First-principles data

compound, symmetry, system, method, remark, result
gas-phase reaction Hf(CH3)2Cp2 + cyclo[OSiH2OSiH2OSiH2OSiH2] → Hf(OSiH2OSiH2OSiH2OSiH2CH3)(CH3)Cp2, -, second reactant: a molecular model of a siloxane ring of four Si; surface modeled: silica, ωB97X-D3(BJ), -, Hf···C separation in the product after cleavage of this bond 4.55 Å; Mayer bond index for the cleaved Hf-C bond in the product 0.00; d(Hf–O) of the new bond in the product 1.99 Å; Mayer bond order (MBO) of the newly formed Hf–O bond in the product 0.87; d(Si–C) of the new bond in the product 1.86 Å; Mayer bond order (MBO) of the newly formed Si–C bond in the product 1.14
wurtzite GaN, P63mc, "Ti on Ga's site, charge 0, spin 1/2, about Cs symmetry, nucleus: Ti with 4 N at 1.99 to 2.04 Å, part of the defect and with the most spin", DD-PBE0 on HSE06 geometries, not checked against measurements, nuclear quadrupole coupling constant C_Q of ⁴⁷Ti 44.0 MHz
amorphous InGaZnO4 of low density (4.75 g/cm³), -, "O atom (bonded to 2 In and 1 Zn; 3.24 Å from the defect) at interstitial H (charge -1; as H on metal; nearest metals Ga at 1.6 Å, In at 2.2 Å, Zn at 3.5 Å, Zn at 3.8 Å and In at 4.0 Å)", LAK on r2SCAN geometries, such values missed their lab check; a learned potential made the glass; usually not the lowest form at this charge, ¹⁷O NMR quadrupolar coupling parameter C_Q 3.74 MHz
rutile SnO2, P42/mnm, interstitial P, DFT-HSE06, -, "closest phosphorus–oxygen distance, charge state +5 1.52 Å; closest phosphorus–oxygen distance, charge state +3 1.58 Å"